DFT results

| formula | space group | system | method | strain normal to the (0001) plane [%] |
|---|---|---|---|---|
| 2H-tungsten(IV) selenide | P6_3/mmc, no. 194 | biaxially strained by +3% in the (0001) plane | PBE+D3(BJ) | -1.102 |
| Sn4S7Se | R3m, no. 160 | biaxially strained by +3.6% in the (0001) plane | DFT (PBEsol) | -1.643 |
| Ba2TiVS6 (barium titanium vanadium sulfide) | P-3m1, no. 164 | biaxially strained by -2% in the (0001) plane | DFT (PBE) | 0.740 |
| NiAs-type molybdenum mononitride | - | biaxially strained by +1.5% in the (0001) plane | DFT (PBE) | -0.829 |
| HfZrSnS6 (hafnium zirconium tin sulfide) | P3m1, no. 156 | biaxially strained by -1% in the (0001) plane | PBE+D3(BJ) | 0.488 |
| HfZrN2 (hafnium zirconium nitride) | P-6m2, no. 187 | biaxially strained by +0.8% in the (0001) plane | DFT (PBE) | -0.342 |
| In2CS | R3m, no. 160 | biaxially strained by +1% in the (0001) plane | DFT (PBEsol) | -0.534 |
| MnFe5 | P-3m1 | +0.75% biaxial strain in the (0001) plane | DFT (PBEsol) | -0.456 |
| Sc3In2N5 (scandium indium nitride) | R-3m, no. 166 | biaxially strained by +1.2% in the (0001) plane | DFT (PBEsol) | -0.654 |
| intermetallic Sr2Ag5Zn5 | P6mm, no. 183 | biaxially strained by +0.5% in the (0001) plane | DFT (PBE) | -0.312 |
| intermetallic HfZr | P-6m2, no. 187 | biaxially strained by +1.5% in the (0001) plane | DFT (PBEsol) | -1.149 |
| low quartz (silicon(IV) oxide) | - | biaxially strained by +2% in the (0001) plane | DFT (PBE) | -0.445 |
| Mg3SeTe2 | P3m1, no. 156 | biaxially strained by -0.5% in the (0001) plane | DFT (PBEsol) | 0.421 |
| hexagonal LaCl3 | P63/m | -0.8% biaxial strain in the (0001) plane | DFT (PBE) | 0.706 |
| Nb2CN | R-3m, no. 166 | biaxially strained by -2.25% in the (0001) plane | DFT (PBEsol) | 2.167 |
| CoNiSi4 (cobalt nickel silicide) | R-3m, no. 166 | biaxially strained by -0.8% in the (0001) plane | DFT (PBEsol) | 0.523 |
| Li2AgHF2 | P-3m1 | +1.5% biaxial strain in the (0001) plane | DFT (PBEsol) | -0.790 |
| IrRhCu6 | P-6m2 | +1.6% biaxial strain in the (0001) plane | DFT (PBEsol) | -1.222 |
| Ta3Nb3V2N8 (tantalum niobium vanadium nitride) | P3m1, no. 156 | biaxially strained by -2.4% in the (0001) plane | DFT (PBEsol) | 0.926 |
| SrCaF4 (strontium calcium fluoride) | R-3m, no. 166 | biaxially strained by +3% in the (0001) plane | DFT (PBEsol) | -2.634 |
| PbSiAs2 | R3m, no. 160 | biaxially strained by +1.5% in the (0001) plane | PBE+D3(BJ) | -0.218 |
| intermetallic NbWAl10 | P312, no. 149 | biaxially strained by +1% in the (0001) plane | r2SCAN meta-GGA | -0.459 |
| trigonal diindium trisulfide | P-3m1, no. 164 | biaxially strained by +2% in the (0001) plane | PBE+D3(BJ) | -1.680 |
| intermetallic Fe3CoPtNi | P3m1, no. 156 | biaxially strained by -0.75% in the (0001) plane | DFT-LDA | 0.443 |
| TaWMo2Se8 | P3m1 | -1% biaxial strain in the (0001) plane | PBE+D3(BJ) | 0.375 |
| SnGe2SeTe2 | P3m1 | +0.75% biaxial strain in the (0001) plane | DFT (PBEsol) | -0.775 |
| wurtzite cadmium monosulfide | P6_3mc, no. 186 | biaxially strained by +2% in the (0001) plane | DFT (PBE) | -1.725 |
| Ba2LaTaO6 (barium lanthanum tantalum oxide) | R-3, no. 148 | biaxially strained by +2% in the (0001) plane | DFT (PBE) | -1.724 |
| titanium(IV) oxide | P3_221, no. 154 | biaxially strained by +1.5% in the (0001) plane | DFT (PBEsol) | -1.997 |
| HfZr3Se8 (hafnium zirconium selenide) | P-3m1, no. 164 | biaxially strained by +0.8% in the (0001) plane | PBE+D3(BJ) | -0.318 |
| Li2TaNbO6 (lithium tantalum niobium oxide) | R3, no. 146 | biaxially strained by +3% in the (0001) plane | DFT (PBE) | -1.510 |
| Ge2SbGaTe5 | P3m1, no. 156 | biaxially strained by -1.5% in the (0001) plane | rev-vdW-DF2 | 1.617 |